Simulation summary

According to r2SCAN+rVV10, single Fe atom on unsupported graphene with a six-carbon hole (one ring) functionalized with F, one per rim atom on all 6 rim atoms (remark: not checked against measurements; a trap on the path costs more to leave; assumes that the spin changes freely) has a permeation barrier across the sheet, referenced to the landing site of 0.74 eV.
At the r2SCAN level, an extra Zn atom in organosilicate glass (SiCOH) with two methyl groups to three Si (charge 0, mean over cells' lowest sites) (remark: the glass is a bond-switching model) shows a q_Bader(Zn) of 0.25 e and a net spin moment of 0 μ_B.
At the r2SCAN+rVV10 level, a Si dangling bond (backed by three Si, a model of the Pb1 centre) near the interface of SiO2 on Si(001) (0.6 Å into the Si from interface 2, total charge 0, reaction: Si-H + HF → Si-F + H2) (remark: one path at one site in one model; not checked against measurements) shows an initial state (IS) energy with the noninteracting neutral passivated defect and HF gas molecule as the reference of -0.30 eV, a transition-state energy relative to the isolated neutral passivated site and gas-phase HF of 1.23 eV and an E(separated products) − E(separated reactants) of -0.98 eV.
According to r2SCAN, an α-In2Se3-type monolayer of In2Se3 (in a form with sixfold metals and the middle anion moved along a lattice vector, on its own relaxed lattice) (remark: not checked against measurements) has a ΔE relative to the polar phase of 29.11 meV per 5-atom cell.
At the r2SCAN+rVV10 level, monoclinic (P21/c) HfO2 with Al on 6.25% of the cation sites and compensating vacancies on 1.56% of the O sites (clamped to the polar phase's (111) plane at -1% biaxial strain, in its own lowest orientation, one quasi-random Hf30Al2O63 cell) (remark: the monoclinic phase is strongly distorted) shows a volumetric mass density of 9.780 g/cc and an ω_eff of the polar phonons of 288 1/cm.
At the LAK on r2SCAN geometries level, an In atom (bonded to 5 O; 3.60 Å from the defect) at interstitial H (charge +1; as a hydroxyl; nearest metals In at 2.6 Å, In at 2.8 Å, In at 2.9 Å, In at 3.2 Å and In at 3.3 Å) in am-In2O3 (remark: such values missed their lab check, which had only other elements; a learned potential made the glass) shows a ¹¹⁵In NQCC (C_Q) of 276 MHz.
According to rev-vdW-DF2, Si-terminated NbSi2(10-12) with an adlayer of Nb atoms (surface cell area 1.53 nm²) (remark: the surface itself rearranges; may be far too high, as forms that rebuild the surface were set aside) has a work function for an areal density of 6.5 adsorbates per nm² of 4.03 eV, a Bader net charge per adsorbed species (mean) at 6.5/nm² of 0.55 e, a work function for an areal density of 7.8 adsorbates per nm² of 4.01 eV and a Bader net charge per adsorbed species (mean) at 7.8/nm² of 0.47 e.
Measurements on Pt2Si (I4/mmm) find a work function of 5.6 eV (approximate mid-value of reported values). At the optB88-vdW//rev-vdW-DF2 level, the (001) surface of Pt2Si (space group I4/mmm) (outer planes as cut: Pt2/Si/Pt2/Si at depths of 0.0/1.5/3.0/4.5 Å, axes: 4.0 × 4.0 × 6.0 Å) (remark: not checked against measurements) shows a workfunction of 5.81 eV.
At the scalar-relativistic r2SCAN level, an isolated system of one neutral nickel atom and one neutral selenium atom (lowest-energy electronic solution found) shows a HOMO energy at 2 Å of -5.47 eV.
According to PBEsol, nickel substituting for aluminum at the Σ7 (321)[-111] symmetric tilt grain boundary in CsCl-type NiAl (one antisite atom per 0.92 nm²) (remark: not checked against measurements) has an embrittling potency per antisite atom in the Rice-Wang model, in the sign convention negative = embrittler and positive = cohesion enhancer, for the most stable site on either fracture surface of 0.56 eV.
According to HISS, H_i near the SiO2/Si0.5Ge0.5(001) interface, Si0.5Ge0.5 strained to Si (distance from interface 1 8.4 Å into Si0.5Ge0.5, charge +1 structure bonded to 1 Ge + 1 Si, charge -1 structure bonded to 1 Si) (remark: one site in one model; the same calculation in HSE06 missed its lab check) has an effective correlation energy U (negative for negative-U behavior), charge state 0 of -0.53 eV.
At the r2SCAN level, the Cu/TiN/Cu trilayer of fcc Cu(111) and Ti-terminated rock-salt TiN(111), 7 atomic planes thick (stacking sequence from the bottom, 13:9:13 surface-cell match, coherency strain at most 1%, relative azimuthal rotation of close-packed rows between neighbours 14° then 14°, untwinned leads of identical orientation) (remark: an idealized interface) shows a d_int (TiN to upper Cu) of 2.23 angstrom, a shortest interfacial N-Cu distance, TiN to top Cu of 3.34 angstrom and a shortest interfacial Ti-Cu distance, TiN to top Cu of 2.44 angstrom.
At the B3LYP-D4/C-PCM with no outer waters level, aqueous-phase [Zn(C3H6NO2)(H2O)4]+ (octahedral, singlet, ligand bound by 1 amine N and 1 carboxyl O; ligand, in any protonation state: β-alaninate) shows a r(O–H) for the most positive H of 0.971 angstrom, a zero point energy E_ZP of 513.4 kJ/mol and a coordination number of Zn of 6.
At the PBE0-D3(BJ)/SMD//B3LYP-D4 with no outer waters and a literature proton hydration energy level, the aqueous half-reaction [Ir(OH)4(H2O)2] + e⁻ ⇌ [Ir(OH)4(H2O)2]⁻ (remark: the same calculation in ωB97M-V/SMD missed its lab check; the method's mean absolute error on like measurements is 0.38 V) shows a standard reduction potential E° versus the standard hydrogen electrode of -0.26 V.
At the transition-state theory on HSE06-D3(BJ)//r2SCAN+rVV10 level, the reaction [C5H7O2]* + Mo(NMe2)4 → NMe2* + [C5H7O2]Mo(NMe2)3* (Mo(NMe2)4 = tetrakis(dimethylamido)molybdenum) at a full inhibitor layer of acetylacetone (enol) (bound by Hacac + OH* → C5H7O2* + H2O; 3.6 per nm²) on amorphous Al2O3 with 7.2 OH per 100 Å² of surface (lateral cell area 1.11 nm², under 10 Pa of gas) (remark: not checked against measurements; a higher saddle may lie on the way; from a constrained structure, not a true saddle; in the adsorbed product the ligand only bridges to the surface; one patch of a glass that a learned potential made; the product can fall back, so it assumes a further step that takes 1 s; the slab has a lower form; with estimated vibrations) shows a log10 of net reaction events per site per second at 150 °C, disregarding competing reactions of -40.4, a log10 of net reaction events per site per second at 250 °C, disregarding competing reactions of -36.2 and a log10 of net reaction events per site per second at 350 °C, disregarding competing reactions of -33.4.
At the LAK level, YNiSi3 (space group Cmmm) (at the r2SCAN equilibrium geometry, lattice constants ordered a < c < b) shows a ρλ along the a axis at constant λ of 14.9 ×10⁻¹⁶ Ω m², a b-axis ρ₀λ figure of merit in the constant-mean-free-path approximation of 50.7 ×10⁻¹⁶ Ω m², a (ρ₀λ)_c, constant mean free path of 16.1 ×10⁻¹⁶ Ω m² and a ρ·λ (constant-MFP model, with ρ taken as 3/Tr σ) of 20.2 ×10⁻¹⁶ Ω m².